First-principles data

crystal, space group, case, functional, result, measured
hexagonal BaCoO3, -, "double counting: following, kelvin: 600", "PBEsol+DMFT at 600 K, paramagnetic", DMFT band gap in the paramagnetic phase 0.0 eV; mass enhancement m*/m from DFT+DMFT 2.9; DMFT electronic specific heat coefficient per formula unit 46.1 mJ/(mol K²); largest long-lived local moment along one axis in paramagnetic DMFT 0.9 Bohr magnetons; largest instantaneous local magnetic moment along one axis from DMFT 1.57 Bohr magnetons, -
trigonal F6Rb2Zr, No. 164, -, r2SCAN0, formation energy from the elements -3.76 eV/atom, -
Pb3WO6, P21, -, GGA-PBE, cell volume per atom 16.4 Å³/atom, -
cubic Ag2Se, No. 225, -, HSE06, net magnetic moment μ 0.00 μ_B/atom, -
monoclinic CdP8Te, No. 3, -, r²SCAN, cell volume per atom 24.7 Å³/atom, -
monoclinic Mo2O11P2, No. 12, -, r2SCAN+U, density 3.63 g/cm³; E_hull (compound itself excluded from the hull) 11 meV/atom, -
B31 GeRh, -, nonmagnetic calculation, r²SCAN, density 9.65 g/cm³; cohesive energy per atom 5.22 eV/atom; DOS at EF 0.46 per eV per atom, GeRh (Pnma): density 9.7 g/cm³ (calculated from X-ray cell)
orthorhombic AsP, No. 36, -, r2SCAN+rVV10, exfoliation energy normalised by in-plane area 26.4 meV Å⁻², -
Na2ZnO2, P21/c, -, r²SCAN, density 3.68 g/cm³; cohesive energy per atom 3.40 eV/atom, -
tetragonal B2CoFe4P, No. 140, -, r²SCAN, formation energy from the elements -0.26 eV/atom, -
Tl2AgAuCl4, P42/mcm, -, r2SCAN+rVV10, calculated band gap 2.20 eV, -
cubic CsLiMoO4, -, -, GGA-PBE, formation energy from the elements -2.20 eV/atom, -